DFT results

According to r2SCAN+rVV10, tetragonal thorium bismuth antimonide (ThBiSb) (P4/nmm, no. 129) has a plasma frequency of 4.67 eV, a Fermi velocity vF (rms) of 9.21 ×10⁵ m/s, a figure of merit ρ0λ of 22.4 ×10⁻¹⁶ Ω m², a lowest free-carrier plasma energy of 3.17 eV, a largest principal plasma frequency of 5.26 eV and a figure of merit ρλ along the optimal transport axis of 18.4 ×10⁻¹⁶ Ω m².

At the r2SCAN+rVV10 level, monoclinic K-Pb-Bi compound K2PbBi2 (C2/m, no. 12) shows a formation energy from the elements of -0.4 eV per atom.